First-principles data

DFT (LDA) run on La₃YO₆ (P3m1, No. 156), As substitutional on O (AsO) (site 4 of 6), 1/18 substitution (remark: doubtful: it includes the strain energy of another functional's geometry) finished: substitution energy = 7.13 eV
LAK run on ordered Ge₀.₈Si₀.₂ (C2/m, No. 12) finished: theoretical widest gap near the Fermi level = 0.875 eV, theoretical gap between filled and empty levels = 0.875 eV [lab value: Ge0.8Si0.2 (alloy, Fd-3m): band gap = 0.86 eV (single crystal)]
DFT-PBEsol run on Cd₃SSe₂ (Cm, No. 8), neutral vacancy on the Cd sublattice (VCd) (site 5 of 6), supercell of 24 atoms (remark: doubtful: the moment doesn't fit the electron count, so bands are partly filled on this k-mesh) finished: net spin moment of the cell = 0.555 μB, largest spin moment on one atom = 0.116 μB
DFT-PBE run on GeSiCSn (R3m, No. 160), (11-20)-oriented surface, 7.5-Å-thick slab finished: electron affinity = 4.29 eV
DFT-r2SCAN run on InGaN2 (Cm), (010) surface, 6.8 Å film finished: ionization potential = 5.68 eV
DFT-PBEsol run on PbHCl (P6₃/mmc, No. 194), (11-20)-oriented surface, 3.9-Å-thick slab finished: theoretical smallest direct gap = 1.084 eV
HSE06@PBE run on PtPdSe₂S₂ (P2₁/c, No. 14) finished: theoretical band gap = 1.07 eV
DFT-r2SCAN run on ThCu₂H₂ (P6/mmm, No. 191), neutral vacancy on the Cu sublattice (VCu), supercell of 30 atoms finished: largest shift of a host atom = 0.291 Å
LAK run on Sn₂GeSe₆ (P-31m, No. 162), two-dimensional structure, 2 layers thick finished: ionization potential = 6.16 eV
PBE+D3(BJ) run on Cd₂ZnCl₆ (C2/m, No. 12), two-dimensional structure, 1L (remark: doubtful) finished: hole mass (harmonic mean over directions) = 1.191 m_e
r²SCAN+D3(BJ) run on HfZr2S2Se2Te2 (C2), Ta substituting for Zr (site 1 of 2), 1 in 6 finished: lattice constant a = 6.525 Å, lattice constant b = 11.27 Å, lattice constant c = 6.519 Å, mean distance from the doped site to its 6 nearest neighbours = 2.632 Å, change in volume per atom = -1.998 %
DFT-PBEsol run on Sn5C4Ge (R3m), (11-20) surface, 7.5 Å film finished: surface energy = 1.17 J/m²
DFT-PBEsol run on ordered W₀.₅Mo₀.₅ (C2/m, No. 12), (100)-oriented surface, 4.4-Å-thick slab finished: surface energy = 3.22 J/m²
DFT-PBEsol run on Al₂GaP₂As (Imm2, No. 44) finished: lattice constant a = 3.913 Å, lattice constant b = 11.73 Å, lattice constant c = 5.527 Å, density = 3.410 g/cm³, mean distance to the nearest neighbour = 2.377 Å, shortest distance between two atoms = 2.363 Å
MACE-MPA-0 (machine-learned potential) run on YGaO₃ (R3c, No. 161) finished: elastic constant C44 = 58.04 GPa, highest zone-centre vibration of the computed cell = 641.4 cm⁻¹, Poisson's ratio (Hill average) = 0.284, longitudinal speed of sound in a polycrystal = 5.905 km/s, transverse speed of sound in a polycrystal = 3.244 km/s, elastic Debye temperature = 473.3 K
DFT-PBE run on GeSi₂ (Imm2, No. 44), (010)-oriented surface, 11.7 Å slab, dangling bonds saturated with H finished: electron affinity = 3.40 eV